At the r2SCAN level, the Σ7 (321)[-111] symmetric tilt grain boundary in bcc Fe (remark: r2SCAN probably overstates its magnetism) shows a radius of the largest interstitial hole, to the nearest nucleus of 1.78 Å. At the r2SCAN level, the Σ5 (790)/(11 -3 0)[001] asymmetric tilt grain boundary in bcc Ta shows a radius of the largest interstitial hole, to the nearest nucleus of 2.31 Å. At the r2SCAN level, the 64-degree asymmetric boundary joining the (-1 -3 5) and (-2 0 1) faces of two MnP-type NiSi grains shows a radius of the largest interstitial hole, to the nearest nucleus of 2.14 Å. At the r2SCAN level, the (11-23) twin boundary in corundum Al2O3 shows a radius of the largest interstitial hole, to the nearest nucleus of 1.99 Å. At the r2SCAN level, the Σ11 (332)[1-10] symmetric tilt grain boundary in L12 Al3Sc (remark: a lower structure may exist; may depend on the cell's size) shows a radius of the largest interstitial hole, to the nearest nucleus of 2.33 Å. According to r2SCAN, the Σ5 (310)[001] symmetric tilt grain boundary in bcc Nb has a radius of the largest interstitial hole, to the nearest nucleus of 2.06 Å. According to r2SCAN, the Σ11 (7 7 10)/(1 1 14)[1-10] asymmetric tilt grain boundary in bcc Mo has a radius of the largest interstitial hole, to the nearest nucleus of 2.22 Å. According to r2SCAN, the Σ53 (720)[001] symmetric tilt grain boundary in fcc Ir has a radius of the largest interstitial hole, to the nearest nucleus of 2.32 Å. At the r2SCAN level, the (31-43) twin boundary in hcp Hf (remark: may depend on the cell's size; the boundary is a wide layer) shows a radius of the largest interstitial hole, to the nearest nucleus of 2.24 Å. According to r2SCAN, the Σ99 (557)[1-10] symmetric tilt grain boundary in fcc Rh has a radius of the largest interstitial hole, to the nearest nucleus of 2.09 Å. According to r2SCAN, the Σ41 (540)[001] symmetric tilt grain boundary in CsCl-type RhAl (remark: a lower structure may exist) has a radius of the largest interstitial hole, to the nearest nucleus of 2.20 Å. At the r2SCAN level, the (21-32) twin boundary in osmium with the hexagonal close-packed structure shows a radius of the largest interstitial hole, to the nearest nucleus of 2.07 Å. At the r2SCAN level, the Σ13(510) symmetric tilt grain boundary about the [001] axis in fcc silver shows a radius of the largest interstitial hole, to the nearest nucleus of 2.30 Å. According to r2SCAN, the Σ97 (5 5 12)[1-10] symmetric tilt grain boundary in bcc W has a radius of the largest interstitial hole, to the nearest nucleus of 2.16 Å. According to r2SCAN, the asymmetric (1 -1 0)/(5 -1 -12) grain boundary with a misorientation of 70° in C11b MoSi2 has a radius of the largest interstitial hole, to the nearest nucleus of 2.05 Å. According to r2SCAN, the Σ27 (115)[1-10] symmetric tilt grain boundary in diamond-cubic Ge has a radius of the largest interstitial hole, to the nearest nucleus of 3.23 Å. According to r2SCAN, the fcc Cu Σ99 STGB (tilt axis [1-10], boundary plane (771)) has a radius of the largest interstitial hole, to the nearest nucleus of 2.00 Å. At the r2SCAN level, the Σ31 (7-32)[11-2] symmetric tilt grain boundary in rock-salt TiN shows a radius of the largest interstitial hole, to the nearest nucleus of 2.04 Å. According to r2SCAN, hcp Zr (10-11)[1-210] symmetric tilt grain boundary (remark: r2SCAN puts another bulk phase lower) has a radius of the largest interstitial hole, to the nearest nucleus of 2.26 Å. According to r2SCAN, hcp Ru (11-26)[1-100] symmetric tilt grain boundary has a radius of the largest interstitial hole, to the nearest nucleus of 2.03 Å. At the r2SCAN level, the asymmetric 81° grain boundary (5 -2 2)/(-9 5 -6) in L10 TiAl (remark: without spin, though a magnetic state lies lower) shows a radius of the largest interstitial hole, to the nearest nucleus of 2.32 Å. According to r2SCAN, the (31-42) twin boundary of MoP in its WC-type structure has a radius of the largest interstitial hole, to the nearest nucleus of 2.31 Å. At the r2SCAN level, hcp Ti (30-32)[1-210] symmetric tilt grain boundary (remark: r2SCAN puts another bulk phase lower; may depend on the cell's size) shows a radius of the largest interstitial hole, to the nearest nucleus of 2.07 Å. According to r2SCAN, the Σ59 (553)[1-10] symmetric tilt grain boundary in rock-salt ZrN has a radius of the largest interstitial hole, to the nearest nucleus of 2.37 Å. At the r2SCAN level, the (021) twin interface in monoclinic HfO2 shows a radius of the largest interstitial hole, to the nearest nucleus of 2.10 Å. At the r2SCAN level, the Σ19 (331)[1-10] symmetric tilt grain boundary in rock-salt HfN shows a radius of the largest interstitial hole, to the nearest nucleus of 2.19 Å. At the r2SCAN level, the Σ5 (210)[001] symmetric tilt grain boundary in rock-salt TaC shows a radius of the largest interstitial hole, to the nearest nucleus of 2.49 Å. At the r2SCAN level, the 90-degree asymmetric boundary joining the (1 0 1) and (1 1 -2) faces of two MnP-type RhSi grains shows a radius of the largest interstitial hole, to the nearest nucleus of 2.18 Å. According to r2SCAN, the Σ9 (221)[1-10] symmetric tilt grain boundary in fluorite CoSi2 (remark: may include another fault beside the boundary; a lower structure may exist) has a radius of the largest interstitial hole, to the nearest nucleus of 2.41 Å. At the r2SCAN level, the Σ3 (77-5)/(-1 -1 11)[1-10] asymmetric tilt grain boundary in fcc Au shows a radius of the largest interstitial hole, to the nearest nucleus of 2.21 Å. At the r2SCAN level, the Σ31 (651)[-111] symmetric tilt grain boundary in CsCl-type NiAl (remark: a lower structure may exist; may depend on the cell's size) shows a radius of the largest interstitial hole, to the nearest nucleus of 1.87 Å. According to r2SCAN, the Σ = 3 [1-10] (11-1)//(-1-15) asymmetrical tilt boundary in NaCl-type MgO has a radius of the largest interstitial hole, to the nearest nucleus of 2.09 Å.